DFT results

According to MACE-MPA-0 (machine-learned potential), V3Te4 in P63/m (remark: doubtful: it relaxed to a cell whose proportions differ from the given one's by over 8%) has an elastic constant C44 of 33.90 GPa, a Poisson's ratio (Hill average) of 0.196, a longitudinal speed of sound in a polycrystal of 3.114 km/s, a transverse speed of sound in a polycrystal of 1.915 km/s and an elastic Debye temperature of 213.8 K. According to PBEsol, Zr4C3N in Pm-3m has a density of 6.894 g/cm³, a mean distance to the nearest neighbour of 2.320 Å, a lattice constant a of 4.641 Å and a mean distance from the Zr site to its 6 nearest neighbours of 2.320 Å. In the lab, BaZrO3 (Pm-3m) shows a band gap of 5.3 eV (cubic perovskite). At the BLYP level, cubic perovskite BaZrO3 shows a calculated band gap of 3.12 eV. According to PBE, TaNbN (tantalum niobium nitride) in No. 129 has a density of states within about 0.2 eV of the Fermi level of 0.574 states/eV per atom. At the PBE level, ordered Ga0.5Al0.5NO4 in No. 5 (under biaxial strain of +0.8% in the (001) plane) shows an energy relative to the unstrained cell of 0.145 meV/atom and a mean in-plane stress, positive in tension of 0.620 GPa. At the EAM (force field) level, Pd3Cu in I4/mmm shows a shear modulus (Hill average) of 49.38 GPa, a Young's modulus (Hill average) of 135.7 GPa, an elastic constant C11 of 213.2 GPa, an elastic constant C12 of 161.2 GPa, an elastic constant C13 of 161.4 GPa and an elastic constant C33 of 216.3 GPa. Experiment gives Gd2O3 (Ia-3) a formation enthalpy of -1819.6 kJ/mol, or -3.7718 eV/atom (298.15 K). According to r2SCAN, Gd2O3 (gadolinium oxide) in No. 115 (remark: doubtful: it includes the strain energy of another functional's geometry) has a formation energy of -3.48 eV per atom. According to PBEsol, a free-standing 2D crystal of GaTe (gallium telluride) has a mean in-plane Young's modulus of the sheet of 58.89 N/m.